Computed values

Formula  Space group  Case  Method  Remark  Result
Ca2Cu2Sn3  Cmcm  -  r2SCAN+rVV10  -  bulk modulus 62 GPa
Ti5Ge4  Pnma  (111) surface  PBEsol  -  work function 4.30 eV
Mg6Zn4In3Te14  P-3m1  -  rev-vdW-DF2  -  volume 31.6 Å³ per atom
Ba2ZnTeF4  Amm2  -  r2SCAN  -  formation energy -3.16 eV per atom
Ca2ScRu2  I4/mmm  -  r2SCAN  the magnetic order is undecided  largest atomic moment 0.33 μB; magnetisation 0.00 T; size of the spin polarisation at Fermi level 0.00 %; lead of parallel spins over the best other order -1 meV per magnetic atom
BaIrZn3  Imma  -  r2SCAN  -  density 7.76 g/cm³; cohesive energy 3.12 eV/atom; states at Fermi level 0.369 per eV per atom
KYThTiO6  P4/nmm  -  HSE06  -  calculated least direct gap 3.56 eV
Ni2Co3O8  C2/m  -  r2SCAN  -  formation energy -1.16 eV per atom
Sc3Mg12Si  P21/m  interstitial H  r2SCAN  -  binding energy of one added H atom 1.14 eV; volume that one added H atom takes up 1.7 Å³; change of the cell's net moment with one H atom added 0.00 μB
Bi6O8Te  R-3  -  r2SCAN  -  calculated band gap 2.17 eV
ScInSe2  P63/mmc  -  r2SCAN  -  bulk modulus 45 GPa
ErOF  Pnma  -  r2SCAN  -  shear modulus 50 GPa; Young's modulus 136 GPa